First-principles data

1. Sr3AlAs3 [Cmce], at 600 K: r2SCAN+rVV10 lattice thermal conductivity within one 100 nm grain (a) 0.82 W/(m K), lattice thermal conductivity within one 100 nm grain (b) 0.73 W/(m K), lattice thermal conductivity within one 100 nm grain (c) 0.89 W/(m K)